DFT results

Rb3VO(CO3)(O2)2 (space group #8) / r²SCAN / rms vibrational amplitude of Rb in the a direction at 298 K 0.167 Å / b-axis RMS displacement of Rb at 298 K 0.143 Å / root-mean-square displacement of rubidium along the c axis at 298 K 0.141 Å / rms vibrational amplitude of V in the a direction at 298 K 0.122 Å / b-axis RMS displacement of V at 298 K 0.125 Å / root-mean-square displacement of vanadium along the c axis at 298 K 0.112 Å
beta-Mg3As2 (space group P-3m1) / r²SCAN / root-mean-square displacement of magnesium along the c axis at 298 K 0.116 Å / u_rms of Mg perpendicular to c at 298 K 0.118 Å / root-mean-square displacement of arsenic along the c axis at 298 K 0.094 Å / u_rms of As perpendicular to c at 298 K 0.096 Å
chrysoberyl-type beryllium chromite / r2SCAN+U / rms vibrational amplitude of O in the a direction at 298 K 0.061 Å / b-axis RMS displacement of O at 298 K 0.061 Å / root-mean-square displacement of oxygen along the c axis at 298 K 0.059 Å
silver metaphosphate (AgPO3) (space group #14) / r²SCAN / rms vibrational amplitude of Ag in the a direction at 298 K 0.143 Å / b-axis RMS displacement of Ag at 298 K 0.132 Å / root-mean-square displacement of silver along the c axis at 298 K 0.172 Å / rms vibrational amplitude of P in the a direction at 298 K 0.100 Å / b-axis RMS displacement of P at 298 K 0.106 Å / root-mean-square displacement of phosphorus along the c axis at 298 K 0.107 Å
D024 HfPt3 / r²SCAN / root-mean-square displacement of hafnium along the c axis at 298 K 0.061 Å / u_rms of Hf perpendicular to c at 298 K 0.059 Å / root-mean-square displacement of platinum along the c axis at 298 K 0.060 Å / u_rms of Pt perpendicular to c at 298 K 0.059 Å
alpha-PbO2-type tin dioxide (space group #60) / r²SCAN / rms vibrational amplitude of Sn in the a direction at 298 K 0.056 Å / b-axis RMS displacement of Sn at 298 K 0.055 Å / root-mean-square displacement of tin along the c axis at 298 K 0.052 Å / rms vibrational amplitude of O in the a direction at 298 K 0.075 Å / b-axis RMS displacement of O at 298 K 0.072 Å / root-mean-square displacement of oxygen along the c axis at 298 K 0.068 Å
Sr2ZnO3 (space group #15) / r²SCAN / rms vibrational amplitude of O in the a direction at 298 K 0.113 Å / b-axis RMS displacement of O at 298 K 0.090 Å / root-mean-square displacement of oxygen along the c axis at 298 K 0.092 Å
K2AuP (space group #63) / r2SCAN+rVV10 / rms vibrational amplitude of P in the a direction at 298 K 0.158 Å / b-axis RMS displacement of P at 298 K 0.112 Å / root-mean-square displacement of phosphorus along the c axis at 298 K 0.133 Å